IrO2 (No. 136), Be diffusing by the vacancy mechanism, substitutional on the Ir site, paired with an Ir vacancy, chemical potentials limited by the elemental phases or spontaneous vacancy formation, competing compounds neglected
functional: RPBE on r2SCAN geometries
remark: the same calculation in r2SCAN missed its lab check; a structure wasn't relaxed in its final electronic state; a lower path may be missing; diffusion in real samples may be far faster
activation energy for diffusion including vacancy formation in the iridium-rich limit: 5.40 eV
activation energy for diffusion including vacancy formation in the oxygen-rich limit: 3.58 eV

Al2O3 film on the As-terminated In0.5Ga0.5As(001) substrate, Ga atom (bonded to 3 As at 2.41 to 2.45 Å; 3.5 Å from the defect's centre; 2.9 Å into the In0.5Ga0.5As from the interface) at an As dangling bond (backed by one As, one Ga and one In) with O in place of the As (charge 0; 1.5 Å into the In0.5Ga0.5As from the interface) in a stack
functional: HSE06 ΔSCF
remark: atoms' shifts narrowly missed their lab check; one small model of the interface; the alloy is an ordered stand-in
Ga 2p core-level shift relative to the same atom in the defect-free structure: 0.31 eV

RuAl (No. 221), substitutional-interstitial Ti-H pair (Ti on the Al site), CsCl-type structure, 108-site supercell, separation 3.47 Å, 1 shared host neighbour, H with 2 Ru and 2 Al neighbours
functional: RPBE on rescaled r2SCAN geometries
remark: not checked against measurements
binding energy (positive for attraction): 0.001 eV

amorphous-phase Ga2O3, O atom (neighbours Ga at 1.84 Å (which has 4 O), Ga at 1.91 Å (4 O), Ga at 2.01 Å (3 O); 2.95 Å from the defect) at an O vacancy (charge 0; the missing O was bonded to 3 Ga; nearest metals Ga at 1.4 Å, Ga at 1.5 Å, Ga at 2.3 Å, Ga at 3.3 Å and Ga at 3.3 Å), broadened by 1 eV, energy scale aligned to the experimental peak of ZnO
functional: r2SCAN with half a core hole
remark: such values missed their lab check; a learned potential made the glass
rising-edge energy at 0.25 Mb in the O K-edge absorption spectrum: 532.83 eV
normalized first moment of the O K-edge XAS spectrum over 528–548 eV: 538.85 eV
oxygen K-edge absorption peak energy (1st of 3 peaks): 536.0 eV
position of the 2nd of 3 oxygen K-edge absorption peaks: 538.1 eV
O K-edge absorption peak energy (3rd of 3 peaks): 540.4 eV

gas-phase formation of Zr(PH2)Cl3 and HCl from ZrCl4 and PH3 by protonolysis
functional: ωB97X-D3(BJ)
distance between the newly bonded Zr and P atoms in the first product: 2.53 angstrom
Mayer's bond order for the new zirconium-phosphorus bond in the first-listed product: 1.11
Hirshfeld partial charge on the Zr atom of the first product: 0.58 e
d(H–Cl) of the new bond in the second product: 1.28 angstrom
H–Cl Mayer bond order in the second product (new bond): 0.99

(Bi, Sc) co-substituted perovskite CaTiO3 (4 Bi on Ca sites and 4 Sc on Ti sites per 8 formula units), one SQS, stress-free, space group Cc, pseudocubic axes a ≤ b ≤ c, single domain at 0 K and fixed strain
functional: LDA
remark: the same calculation in r2SCAN+rVV10 missed its lab check; the perovskite cell's tilts and polarity may come from its cation order; the cell is polar, so this may be a frozen ferroelectric's response; r2SCAN+rVV10 overestimates undoped CaTiO3's permittivity
large-signal εr (E ∥ c, ±1 MV/cm): 57.0
polarization change ΔP from 0 to 1 MV/cm along the stiffer of the ±c directions: 4.80 μC/cm²
U_stored (1 MV/cm, E ∥ c, stiffer polarity): 2.39 J/cm³
field-induced polarisation along c at 1 MV/cm, softer sense: 5.11 μC/cm²
energy stored per unit volume at 1 MV/cm with the field along c in the more easily polarised sense: 2.59 J/cm³

H elimination from adsorbed SiH3N(CH3)2 to adsorbed SiH2N(CH3)2 on Si-terminated CoSi2(111) carrying 4.0 Cp/nm², 1.49 nm² surface supercell
functional: rev-vdW-DF2
remark: this method missed its lab check on clean surfaces' barriers; the layer has a lower arrangement that the search missed; the saddle has no imaginary mode on a rigid slab; the layer rearranges into a higher form than its reference, and a lower one may exist
apparent activation energy relative to the gas-phase reactant: 0.65 eV

polar orthorhombic (Pca21) Hf0.5Zr0.5O2 with Zn on 3.12% of the cation sites and compensating vacancies on 1.56% of the O sites, (001) film at -2% biaxial strain, one quasi-random Zr16Hf15ZnO63 cell, uniform polarization reversal with the polar and spacer layers swapping roles
functional: PBEsol
remark: not checked against measurements
barrier height for polarization switching: 59.9 meV per formula unit
energy of the polarization-reversed state with respect to the starting state, for a fixed dopant arrangement: 24.3 meV per formula unit
half of the polarisation reversal 2P_s along the c-axis: 56.8 μC/cm²

HfZrO4 (No. 7), Al–Al complex (AlHf–AlZr), polar orthorhombic phase, Hf and Zr in alternate (001) planes, charge -1, spin 1/2, about C1 symmetry, nucleus: Al with 6 O at 1.90 to 2.16 Å, part of the defect, 4.28 Å from the atom with the most spin
functional: PBEsol on HSE06 geometries
remark: this charge is never the stable one; the isotropic part lacks core polarization
isotropic ²⁷Al HFCC: -0.35 MHz
²⁷Al anisotropic hyperfine constant b (A∥ = a + 2b): 0.18 MHz

Au (No. 225), isolated 1.19 nm thick (111) slab, thickness: 5 atomic layers, adsorbate: N (ordered, top side only), coverage: 6.8 atoms/nm²
functional: RPBE on rescaled r2SCAN geometries
density of states at the Fermi energy per conductor atom: 0.382 states/(eV atom)

zinc-blende InSb (F-43m), interstitial K
functional: r2SCAN+rVV10 with HSE06 band edges
remark: a lower state may be missing; this method missed its lab check
most positive stable charge: 1 e
minimum stable charge state: 0.00 e

gaseous MoCl3(PMe3), name: trichloro(trimethylphosphine)molybdenum
functional: G0W0@ωB97X-D3(BJ)//ωB97X-D3(BJ)
remark: not checked against measurements; a ground state's spin is unsure
binding energy of the occupied level numbered 7 from the HOMO, degenerate sets counted once: 11.3 eV
binding energy of the occupied level numbered 8 from the HOMO, degenerate sets counted once: 11.6 eV
binding energy of the occupied level numbered 9 from the HOMO, degenerate sets counted once: 11.6 eV
binding energy of the occupied level numbered 10 from the HOMO, degenerate sets counted once: 11.7 eV
binding energy of the occupied level numbered 11 from the HOMO, degenerate sets counted once: 12.2 eV
binding energy of the occupied level numbered 12 from the HOMO, degenerate sets counted once: 12.4 eV